Computed values

| crystal | space group | system | functional | remark | specific surface energy [J m⁻²] |
|---|---|---|---|---|---|
| Al1 Cu1 S4 Zn2 | I-4 | (110) face | r2SCAN | - | 0.7 |
| molybdenum monoboride | I4_1/amd | (112) face | r2SCAN | - | 2.7 |
| Co7 Ga1 Ni8 | P4/mmm | (114) face | r2SCAN | - | 2.1 |
| NiAs-type magnesium polonide | P6_3/mmc | (10-11) face | r2SCAN+rVV10 | - | 0.5 |
| Ge1 Hg1 S1 | P2_1/m | (20-1) face | r2SCAN+rVV10 | - | 0.3 |
| Ni1 Pd1 Rh2 Y4 | R-3m | (01-18) face, without spin polarization | PBEsol | - | 1.2 |
| Y5Th3B20 | P1 | (100) surface | r2SCAN | - | 2.0 |
| As2 Cs1 In1 Zn1 | P4_2/mmc | (001) face | r2SCAN+rVV10 | may be polar | 0.8 |
| Li1 Mg18 Se20 Y1 | P3m1 | (0001) face | r2SCAN+rVV10 | - | 0.3 |
| Tl3TaSe2 | R3m | (0001) surface | r2SCAN+rVV10 | - | 0.4 |
| tungsten sulfide selenide | Pm | (001) face | r2SCAN+rVV10 | - | 0.2 |
| NaLa2BiSeS | P-3m1 | (0001) surface | r2SCAN+rVV10 | - | 0.5 |
| magnesium orthostannate | Cmmm | (201) face | r2SCAN | - | 0.9 |
| RbSbS2 | C2/c | (010) surface | r2SCAN+rVV10 | - | 0.2 |
| Al3 Be2 Mn2 Rh5 Se16 | P2/m | (110) face | r2SCAN | may be polar | 0.7 |
| B1 Cd1 Li1 Se3 | Cc | (001) face | r2SCAN+rVV10 | - | 0.3 |
| Ba1 P1 Pt1 Si2 | I4mm | (001) face | PBEsol | - | 0.9 |
| Ca3 O8 Sc4 | Cmcm | (027) face | r2SCAN | - | 1.2 |
| Dy6 Ga3 Sn7 | P-6 | (11-20) face | r2SCAN | - | 1.0 |
| As1 O6 Sb3 | R-3m | (10-17) face | r2SCAN+rVV10 | - | 0.3 |
| Na2HfF6 | P-3m1 | (11-22) surface | r2SCAN | perhaps lowered by a distortion | 0.1 |
| Hg1 Se2 Zn1 | Pna2_1 | (010) face | r2SCAN | - | 0.2 |
| AgHg3 | P-6m2 | (10-10) surface | r2SCAN | - | 0.2 |
| Hg4 Na1 Pd3 Tl1 | P6/mmm | (10-13) face | r2SCAN | - | 0.6 |